1. (110) ScZr<sub>2</sub>Zn<sub>3</sub> surface (space group P4/mmm), 9.3 Å thick film: r²SCAN surface energy 1.67 J/m^2
2. (001) SrGa<sub>2</sub>Al surface (space group Pnma), 17.2 Å thick film: PET-MAD-S 1.6 (machine-learned potential) surface energy 0.91 J/m^2
3. SrMgGaGe2 (space group I-4m2), (100) surface, 8.6 Å film: PET-MAD-S 1.6 (machine-learned potential) surface energy 0.82 J/m^2
4. (110) Y<sub>2</sub>Cu<sub>2</sub>Ga surface (space group Cmmm), 11.6 Å thick film: r²SCAN surface energy 1.42 J/m^2
5. Ti3TaIn2 (space group P4/mmm), (110) surface, 4.6 Å film: r²SCAN+SOC surface energy 1.73 J/m^2
6. (100) Pd<sub>5</sub>Au<sub>2</sub>Te surface (space group I4/mmm), 10.2 Å thick film: PET-OMAD-S (machine-learned potential) surface energy 1.32 J/m^2
7. BaAu3Bi3 (space group P63/m), (0001) surface, 4.8 Å film: HSE (remark: doubtful: it includes the strain energy of another functional's geometry) surface energy 0.49 J/m^2
8. CuZn2Al (space group Pmmn), (100) surface, 4.3 Å film: HSE (remark: doubtful: it includes the strain energy of another functional's geometry) surface energy 0.74 J/m^2
9. (001) LiBeN surface (space group P2<sub>1</sub>/c), 7.1 Å thick film: r²SCAN surface energy 2.63 J/m^2
10. Ba2PI (space group R-3m), (11-20) surface, 9.4 Å film: MACE-MPA-0 (machine-learned potential) surface energy 0.49 J/m^2
11. (100) V<sub>5</sub>Al<sub>3</sub> surface (space group I-4m2), 3.7 Å thick film: PET-OMAD-S (machine-learned potential) surface energy 2.15 J/m^2
12. Ba2AgSi (space group R3m), (11-20) surface, 9.1 Å film: LDA (remark: doubtful: it includes the strain energy of another functional's geometry) surface energy 0.72 J/m^2
13. (101) Sc<sub>3</sub>ZnAl<sub>2</sub> surface (space group P4/mmm), 12.5 Å thick film: GGA-PBEsol surface energy 1.70 J/m^2
14. Sr2FeTaO6 (space group P21/c), (010) surface, 5.6 Å film: r²SCAN (remark: not the ground state) surface energy 1.11 J/m^2
15. NaLi2CrO4 (space group I-42m), (100) surface, 12.5 Å film: HSE (remark: doubtful: it includes the strain energy of another functional's geometry) surface energy 0.67 J/m^2
16. (10-10) rhombohedral barium bismuth oxide surface, 3.6 Å thick film: PET-MAD-S 1.6 (machine-learned potential) surface energy 0.77 J/m^2
17. Ag2CuAl (space group P4mm), (110) surface, 4.3 Å film: PET-MAD-S 1.6 (machine-learned potential) surface energy 1.16 J/m^2
18. (100) BaIr<sub>2</sub>GaSn surface (space group P4/nmm), 6.6 Å thick film: r²SCAN+SOC (remark: doubtful: it includes the strain energy of another functional's geometry) surface energy 1.01 J/m^2
19. (001) ordered TiTa<sub>0.5</sub>Nb<sub>1.5</sub> surface (space group P-1), 13.8 Å thick film: r²SCAN+D3(BJ)-ATM surface energy 2.50 J/m^2
20. (11-20) ordered Ga<sub>0.5</sub>Al<sub>0.5</sub>P surface (space group R-3m), 3.8 Å thick film: r²SCAN surface energy 0.85 J/m^2
21. (101) Y<sub>4</sub>Sc<sub>3</sub> surface (space group I4/mmm), 10.2 Å thick film: GGA-PBEsol surface energy 1.20 J/m^2
22. (101) Ca<sub>5</sub>Ag<sub>4</sub>Zn surface (space group P4/mmm), 3.6 Å thick film: HSE (remark: doubtful: it includes the strain energy of another functional's geometry) surface energy 0.73 J/m^2
23. (010) Ca<sub>2</sub>AlNbO<sub>6</sub> surface (space group P2<sub>1</sub>/c), 10.8 Å thick film: HSE surface energy 1.41 J/m^2
24. Sc3CoZn2 (space group P4/mmm), (110) surface, 6.8 Å film: GGA-PBEsol surface energy 1.52 J/m^2
25. Hf3ZrCN2 (space group R3m), (11-20) surface, 6.4 Å film: HSE (remark: doubtful: it includes the strain energy of another functional's geometry) surface energy 2.62 J/m^2
26. (001) rock-salt tantalum(IV) carbide surface (space group Fm-3m), 4.4 Å thick film: rev-vdW-DF2 (remark: doubtful: it includes the strain energy of another functional's geometry) surface energy 2.12 J/m^2; vs expt.: TaC (phase not stated): mean surface energy 1.29 J/m² (1373 K)
27. (010) Y<sub>3</sub>GaSe<sub>2</sub> surface (space group Immm), 11.5 Å thick film: HSEsol (remark: doubtful: it includes the strain energy of another functional's geometry) surface energy 0.78 J/m^2
28. (11-20) CsCaSbBr<sub>6</sub> surface (space group P312), 3.7 Å thick film: optB88-vdW (remark: doubtful: it includes the strain energy of another functional's geometry) surface energy 0.24 J/m^2
29. (10-10) Nb<sub>2</sub>FeGa<sub>3</sub> surface (space group P6<sub>3</sub>/mmc), 8.7 Å thick film: r²SCAN (remark: doubtful: it includes the strain energy of another functional's geometry) surface energy 1.74 J/m^2
30. gersdorffite-Pca21 (nickel arsenide sulfide), (010) surface plane, 5.6 Å thick film: HSE (remark: doubtful: it includes the strain energy of another functional's geometry) surface energy 0.69 J/m^2
31. (100) TiGeO<sub>4</sub> surface (space group I-4m2), 5.6 Å thick film: GGA-PBEsol surface energy 0.77 J/m^2
32. (100) ordered Hg<sub>0.2</sub>Zn<sub>0.8</sub>Te surface (space group I-4m2), 8.7 Å thick film: PET-MAD-S 1.6+D3(BJ) (machine-learned potential) surface energy 0.44 J/m^2